Crystal	Symmetry	Method	Remark	Result
monoclinic V2O3	-	r2SCAN+U	-	percent change of axes for 1 percent of volume (a) 0.27; percent change of axes for 1 percent of volume (b) 0.42; percent change of axes for 1 percent of volume (c) 0.27
RbPdAlF6	Pnma	DFT-r2SCAN	-	percent change of axes for 1 percent of volume (a) 0.58; percent change of axes for 1 percent of volume (b) 0.20; percent change of axes for 1 percent of volume (c) 0.22
HfAu3	Pmmn	DFT-r2SCAN	-	percent change of axes for 1 percent of volume (a) 0.33; percent change of axes for 1 percent of volume (b) 0.43; percent change of axes for 1 percent of volume (c) 0.24
Cs3FeS3	Cmce	r2SCAN+rVV10	-	percent change of axes for 1 percent of volume (a) 0.33; percent change of axes for 1 percent of volume (b) 0.45; percent change of axes for 1 percent of volume (c) 0.22
DyIrSi	Pnma	DFT-r2SCAN	-	percent change of axes for 1 percent of volume (a) 0.31; percent change of axes for 1 percent of volume (b) 0.30; percent change of axes for 1 percent of volume (c) 0.40
Ba2Y2O5	C2/m	DFT-r2SCAN	-	percent change of axes for 1 percent of volume (a) 0.37; percent change of axes for 1 percent of volume (b) 0.14; percent change of axes for 1 percent of volume (c) 0.52
Sr2Mg(BO3)2	C2/m	DFT-r2SCAN	-	percent change of axes for 1 percent of volume (a) 0.24; percent change of axes for 1 percent of volume (b) 0.19; percent change of axes for 1 percent of volume (c) 0.55
MoRuP	Pnma	DFT-r2SCAN	-	percent change of axes for 1 percent of volume (a) 0.40; percent change of axes for 1 percent of volume (b) 0.32; percent change of axes for 1 percent of volume (c) 0.28
Fe6AlGe	P4/mmm	DFT-r2SCAN	-	percent change of axes for 1 percent of volume (a) 0.36; percent change of axes for 1 percent of volume (c) 0.28
CdTe	P6422	r2SCAN+rVV10	-	percent change of axes for 1 percent of volume (a) 0.39; percent change of axes for 1 percent of volume (c) 0.21
Rb2(OH)Br	P21/m	r2SCAN+rVV10	-	percent change of axes for 1 percent of volume (a) 0.44; percent change of axes for 1 percent of volume (b) 0.27; percent change of axes for 1 percent of volume (c) 0.26
In2SiF6	Fmmm	r2SCAN+rVV10	-	percent change of axes for 1 percent of volume (a) 0.24; percent change of axes for 1 percent of volume (b) 0.16; percent change of axes for 1 percent of volume (c) 0.60
Pd5GaP	P4/mmm	DFT-r2SCAN	-	percent change of axes for 1 percent of volume (a) 0.32; percent change of axes for 1 percent of volume (c) 0.35
Ca5Sb3O	I4/mcm	r2SCAN+rVV10	-	percent change of axes for 1 percent of volume (a) 0.35; percent change of axes for 1 percent of volume (c) 0.30
CaCu2O4	I41/a	DFT-r2SCAN	-	percent change of axes for 1 percent of volume (a) 0.44; percent change of axes for 1 percent of volume (c) 0.12
CaYCuSeS2	Cmcm	DFT-r2SCAN	-	percent change of axes for 1 percent of volume (a) 0.22; percent change of axes for 1 percent of volume (b) 0.41; percent change of axes for 1 percent of volume (c) 0.37
Ta2Te3	C2/m	r2SCAN+rVV10	-	percent change of axes for 1 percent of volume (a) 0.73; percent change of axes for 1 percent of volume (b) 0.14; percent change of axes for 1 percent of volume (c) 0.40
KBaAsO4	Pnma	DFT-r2SCAN	-	percent change of axes for 1 percent of volume (a) 0.36; percent change of axes for 1 percent of volume (b) 0.36; percent change of axes for 1 percent of volume (c) 0.28
TaMn2B4	Immm	DFT-r2SCAN	-	percent change of axes for 1 percent of volume (a) 0.28; percent change of axes for 1 percent of volume (b) 0.38; percent change of axes for 1 percent of volume (c) 0.34
SrSeO3	P21/m	DFT-r2SCAN	-	percent change of axes for 1 percent of volume (a) 0.23; percent change of axes for 1 percent of volume (b) 0.33; percent change of axes for 1 percent of volume (c) 0.53
delta-MoN	P63mc	DFT-r2SCAN	In frozen waves, with the same functional and other k-points, the mode nearest to the one at 33i cm⁻¹ lies at 21, so that frequency is doubtful	percent change of axes for 1 percent of volume (a) 0.40; percent change of axes for 1 percent of volume (c) 0.21
Ti6CO2	P-31m	DFT-r2SCAN	-	percent change of axes for 1 percent of volume (a) 0.33; percent change of axes for 1 percent of volume (c) 0.34
Cu3Nb2O8	P-1	DFT-r2SCAN	-	percent change of axes for 1 percent of volume (a) 0.22; percent change of axes for 1 percent of volume (b) 0.07; percent change of axes for 1 percent of volume (c) 0.50
YTi2O5	Pmmn	r2SCAN+U	In frozen waves, with the same functional and other k-points, the mode nearest to the one at 781i cm⁻¹ lies at 708i, so that frequency is doubtful; In frozen waves, with the same functional and other k-points, the mode nearest to the one at 108i cm⁻¹ lies at 81i, so that frequency is doubtful; In frozen waves, with the same functional and other k-points, the mode nearest to the one at 69i cm⁻¹ lies at 81i, so that frequency is doubtful	percent change of axes for 1 percent of volume (a) 0.06; percent change of axes for 1 percent of volume (b) 0.37; percent change of axes for 1 percent of volume (c) 0.58
Ag7Zr6F31	R-3	DFT-r2SCAN	-	percent change of axes for 1 percent of volume (a) 0.26; percent change of axes for 1 percent of volume (c) 0.48
ZnInAsTe	R3m	r2SCAN+rVV10	-	percent change of axes for 1 percent of volume (a) 0.33; percent change of axes for 1 percent of volume (c) 0.34
α-ZnP2	-	DFT-r2SCAN	-	percent change of axes for 1 percent of volume (a) 0.34; percent change of axes for 1 percent of volume (c) 0.33
LuGaO3	P63cm	DFT-r2SCAN	-	percent change of axes for 1 percent of volume (a) 0.41; percent change of axes for 1 percent of volume (c) 0.18
takedaite (Ca3(BO3)2)	-	DFT-r2SCAN	-	percent change of axes for 1 percent of volume (a) 0.16; percent change of axes for 1 percent of volume (c) 0.68
BaNb7O9	P4/mmm	DFT-r2SCAN	-	percent change of axes for 1 percent of volume (a) 0.29; percent change of axes for 1 percent of volume (c) 0.42
α-NbPd3	-	DFT-r2SCAN	-	percent change of axes for 1 percent of volume (a) 0.34; percent change of axes for 1 percent of volume (c) 0.33
Zn2TeSe	P-4m2	r2SCAN+rVV10	-	percent change of axes for 1 percent of volume (a) 0.33; percent change of axes for 1 percent of volume (c) 0.34